rVV10 run on V2PdAuNi8 (space group P-4m2) finished: calculated band gap = 0.00 eV
DFT-r2SCAN run on RuRhCo4 (space group C2/m) finished: density of states within about 0.2 eV of the Fermi level = 0.905 states/eV per atom, spin polarisation near the Fermi level = -53.27 %, largest spin moment on one atom = 2.106 μB
DFT (LDA) run on Zr2VN3 (space group Immm), -0.5% uniaxial strain along [100] finished: net magnetic moment = 0.19 μB per atom
DFT-r2SCAN run on HfRh (space group Pmma) finished: density = 13.58 g/cm³, mean distance to the nearest neighbour = 2.756 Å, lattice constant a = 13.97 Å, lattice constant b = 3.104 Å, lattice constant c = 4.763 Å, mean distance from the Hf site to its 12 nearest neighbours = 2.939 Å
HISS run on Mo2Ag2CuAl3 (space group P4mm) finished: density of states within about 0.2 eV of the Fermi level = 0.264 states/eV per atom
MACE-MPA-0 (machine-learned potential) run on Sc3Ir2Mg3 (space group P-62m) finished: volume = 19.7 Å³ per atom
DFT-r2SCAN run on Sc2Ti2O7 (space group Fd-3m) finished: mean electron effective mass = 1.21 electron masses
DFT-r2SCAN run on Ti2CoAl (space group I4/mmm) finished: calculated band gap = 0.00 eV
DFT-PBEsol run on InF3 (space group R-3c) (remark: without LO-TO splitting) finished: highest zone-center phonon frequency = 585 cm⁻¹
DFT (LDA) run on TiMn2Te6 (space group P-3m1) finished: net magnetic moment = 0.58 μB per atom
evGW@r²SCAN run on LiZn2ScO4 (space group Ama2) finished: calculated band gap = 5.32 eV
DFT-r2SCAN run on BaSi2 (space group P4332) finished: lattice constant a = 6.736 Å, density = 4.205 g/cm³, mean distance to the nearest neighbour = 2.765 Å, shortest distance from Si to its first shell of neighbours = 2.450 Å, longest distance from Si to its first shell of neighbours = 2.450 Å [expt.: a = 6.715 Å (SrSi2 type); BaSi2 (orthorhombic BaSi2 type, Pnma): density = 3.68 g/cm³]
DFT-HSE06 run on Al4InGaP4As2 (space group Cm), +3% uniaxial strain along [001] finished: calculated band gap = 2.01 eV
DFT-r2SCAN run on Mg4RuAu3 (space group P4/mmm) finished: density of states within about 0.2 eV of the Fermi level = 0.529 states/eV per atom
DFT-r2SCAN run on CdCrRh2 (space group P4/mmm) (remark: doubtful: a missing or small moment may come from starting with too little spin, or none) finished: formation energy = -0.03 eV per atom
DFT-r2SCAN run on Pt3CuNiAl3 (space group I4mm), (100) in-plane biaxial strain of +1% finished: density of states within about 0.4 eV of the Fermi level = 0.426 states/eV per atom, energy relative to the unstrained cell = 2.203 meV/atom, mean in-plane stress, positive in tension = 2.548 GPa
DFT (LDA) run on TaNiCu2 (space group Pmmn) finished: density of states within about 0.2 eV of the Fermi level = 0.554 states/eV per atom
DFT-HSE06 run on Mg3TaO4 (space group Cmmm) (remark: doubtful: it includes the strain energy of another functional's geometry) finished: formation energy = -2.21 eV per atom
G0W0+BSE run on GeBr3 (space group R-3) finished: binding energy of the lowest direct exciton = 1.541 eV, energy of the lowest bright exciton = 4.109 eV, refractive index at 589 nm with excitons = 1.801
DFT-PBEsol run on Cu2HgSnS4 (space group C2) finished: volume = 20.9 Å³ per atom
DFT-r2SCAN run on Mg2MnWO6 (space group P2_1/c), ferromagnetically ordered finished: lattice constant a = 5.144 Å, lattice constant b = 5.317 Å, lattice constant c = 9.290 Å, density = 6.007 g/cm³, mean distance to the nearest neighbour = 1.958 Å, β of the conventional cell = 123.5 °
DFT-PBEsol run on Cd3Sn2SeTe4 (space group R3m) (remark: doubtful: it relaxed to a cell whose proportions differ from the given one's by over 8%) finished: formation energy = -0.31 eV per atom
SCAN run on SrAuNiBiSb (space group P4/nmm) (remark: doubtful: it includes the strain energy of another functional's geometry) finished: formation energy = -0.56 eV per atom
DFT-PBEsol run on CoPt3 (space group Cmmm) finished: lowest optical phonon at the zone centre (negative if imaginary) = 69.45 cm⁻¹